1. Zr5As2Te4 in C2/m, #12, (100)-oriented surface, slab: large: RPBE adsorption energy of N by RPBE -1.76 eV